Formula; Symmetry; Functional; Area-averaged γ of the equilibrium crystal shape (ECS) [J/m^2]; Largest {hkl} Wulff area fraction [%]; Equilibrium morphology flatness; Wulff shape elongation; Particle sphericity from the Wulff construction; Energy of formation for a particle 5 nanometres in size [eV atom⁻¹]
Ti6N5; C2/m; DFT-PBEsol; 1.727; 67; 1; 1.03; 0.81; -1.690